Computed values

amorphous In-Ga-Zn oxide (In:Ga:Zn = 3:2:1), O atom (bonded to 2 In and 1 Zn at 1.95 to 2.16 Å), defect-free, quenched sample 2; LAK on r²SCAN geometries (remark: such values missed their lab check; a learned potential made the glass); ¹⁷O quadrupolar coupling constant C_Q: 3.02 MHz
gas-phase reaction Sr(dmap)2 + H2O → Sr(OH)(dmap) + Hdmap, dmap: 1-dimethylamino-2-propoxo; PBE0-D3(BJ) (remark: not checked against measurements); ΔH_298K for the reaction: 44.6 kJ mol⁻¹; molar reaction entropy Δ_rS_m at 298 K and 1 bar: 63 J/(mol K)